Computed values

the reaction N2H4* → 2 NH2* on Rh(111) precovered with 9.9 CO per nm², 1.01 nm² cell | r2SCAN+rVV10//rev-vdW-DF2 (remark: the same calculation in rev-vdW-DF2 missed its lab check on clean surfaces' barriers; any barrier to entering the layer is left out; the slab's lower magnetic state isn't used) | saddle-point energy with respect to the gaseous reactant -1.01 eV
the reaction O2* → 2 O* on Ir(211) precovered with 9.1 O per nm², 1.09 nm² cell | optB88-vdW//rev-vdW-DF2 (remark: the same calculation in rev-vdW-DF2 missed its lab check on clean surfaces' barriers; the layer has a lower arrangement that the search missed; the layer rearranges into a higher form than its reference, and a lower one may exist; the search may have missed a lower arrangement of the layer; any barrier to entering the layer is left out) | saddle-point energy with respect to the gaseous reactant -0.89 eV
conversion of Ru(acac)2(CO)₂* to co-adsorbed Ru(CH₃C(O)CHC(CH₂)O)(acac)(CO)₂* and H* on Ru(0001) covered beforehand with 4.4 C₂H₅ per nm², 1.59 nm² cell, acac: acetylacetonate | RPBE//rev-vdW-DF2 (remark: the layer rearranges into a higher form than its reference, and a lower one may exist; the search may have missed a lower arrangement of the layer; any barrier to entering the layer is left out; the top lies below the separated reactants or products) | saddle-point energy with respect to the gaseous reactant 3.27 eV
the reaction Co(CH2CHCH2)(CO)3* → Co(CH2CHCH)(CO)3* + H* on Si-terminated CoSi2(111) precovered with 6.1 Co per nm², 1.49 nm² cell | RPBE//rev-vdW-DF2 (remark: further bonds break past the saddle) | saddle-point energy with respect to the gaseous reactant 0.40 eV
elementary step N₂H₄(ad) → NH₂NH(ad) + H(ad) on acac-modified Mo(321) (ligand density 1.8 nm⁻²), 1.67 nm² cell, acac: acetylacetonate | optB88-vdW//rev-vdW-DF2 (remark: the same calculation in rev-vdW-DF2 missed its lab check on clean surfaces' barriers; the layer has a lower arrangement that the search missed; any barrier to entering the layer is left out) | saddle-point energy with respect to the gaseous reactant -1.17 eV
the reaction AlH(CH3)2* → AlH(CH3)* + CH3* on Al/Ir-terminated IrAl(110) precovered with 9.8 F per nm², 1.02 nm² cell | RPBE//rev-vdW-DF2 (remark: the layer has a lower arrangement that the search missed; the saddle has no imaginary mode on a rigid slab; the surface itself rearranges; the layer rearranges into a higher form than its reference, and a lower one may exist; the search may have missed a lower arrangement of the layer; may include a further rebuilding of the surface) | saddle-point energy with respect to the gaseous reactant -2.72 eV